Calculated properties

When Ta2FeCu (P4/mmm) is calculated with AM05, the density of states within about 0.2 eV of the Fermi level is 0.676 states/eV per atom, the mean Fermi velocity is 2.963 10⁵ m/s, the spin polarisation near the Fermi level is 41.09 % and the largest spin moment on one atom is 1.074 μB.